Simulation summary

Crystal; System; Method; Remark; log10 of the surface reaction rate constant relative to the adsorbed state, k in s⁻¹, T = 250 °C
methylated amorphous SiO2 (a model of SiOCH), with 2.8 Si-CH3 and 1.4 OH per nm², carrying the product of O-H* + Ru(PhEt)(Et-chd) → O-Ru(PhEt)(Et-chd·H)*; reaction Ru(PhEt)(Et-chd·H)* + H2 → RuH(PhEt)* + Et-chd·H2, 1.45 nm² supercell, gas pressure 10 Pa; transition-state theory on ωB97M-V//r²SCAN+rVV10; "not checked against measurements; a higher saddle may lie on the way; a lower path may exist; an unconfirmed saddle; its electronic state is in doubt; one patch of a glass that a learned potential made; the slab may have a lower form; with estimated vibrations"; -4.2
amorphous Si3N4 surface with 4.3 NH2 nm⁻² and 4.3 NH nm⁻²; "reaction N-[C2H6ClSi]* + Hf(NMe2)4 → N-Hf(NMe2)3* + [C2H6ClSi]NMe2 (Hf(NMe2)4 = tetrakis(dimethylamido)hafnium) at a full inhibitor layer of dichlorodimethylsilane (bound by SiMe2Cl2 + H* → SiC2H6Cl* + HCl; 2.6 per nm²), 1.16 nm² supercell, gas pressure 10 Pa"; transition-state theory on ωB97M-V//r²SCAN+rVV10; "not checked against measurements; from a constrained structure, not a true saddle; its edge-sharing tetrahedra may be unusually reactive; one patch of a glass that a learned potential made; the slab has a lower form; with estimated vibrations"; -34.6
amorphous HfO2 surface with an OH density of 6.7 nm⁻²; "reaction [I]* + HfCp(NMe2)3 → NMe2* + [I]Hf(C5H5)(NMe2)2 (HfCp(NMe2)3 = (cyclopentadienyl)tris(dimethylamido)hafnium) at a full inhibitor layer of iodoethane (bound by EtI → C2H5* + I*; 1.7 per nm²), 1.19 nm² supercell, gas pressure 10 Pa"; transition-state theory on HSE06-D3(BJ)//r²SCAN+rVV10; "not checked against measurements; from a constrained structure, not a true saddle; one patch of a glass that a learned potential made; with estimated vibrations"; -3.9
amorphous Al2O3 surface with an OH density of 7.2 nm⁻²; "reaction O-[C3H9Si]* + HfCl4 → O-HfCl3* + [C3H9Si]Cl at a full inhibitor layer of (dimethylamino)trimethylsilane (bound by SiMe3(NMe2) + H* → SiC3H9* + C2H7N; 2.7 per nm²), 1.11 nm² supercell, gas pressure 10 Pa"; transition-state theory on HSE06-D3(BJ)//r²SCAN+rVV10; "not checked against measurements; one patch of a glass that a learned potential made; the slab has a lower form; with estimated vibrations"; 0.3
bare TiN(100); "reaction SiMe3(NEt2) → C7H18NSi* + H* (by C-H scission, with the H going to the surface's N; SiMe3(NEt2) = (diethylamino)trimethylsilane), 1.16 nm² cell, gas at 10 Pa"; transition-state theory on rev-vdW-DF2//r²SCAN+rVV10; "this method missed its lab check on sticking probabilities; with estimated vibrations"; 1.9
bare W(110); "reaction Mo(NtBu)2(NMe2)2 → Mo(NtBu)(NMe2)2* + NtBu* (Mo(NtBu)2(NMe2)2 = bis(tert-butylimido)bis(dimethylamido)molybdenum) at a full inhibitor layer of ethanol (bound by EtOH → C2H5O* + ½ H2; 6.7 per nm²), 1.48 nm² cell, gas at 10 Pa"; transition-state theory on optB88-vdW//r²SCAN+rVV10; "not checked against measurements; a structure isn't fully relaxed; from a constrained structure, not a true saddle; its electronic state is in doubt; the inhibitors move aside, over an unknown barrier; with estimated vibrations"; -63.3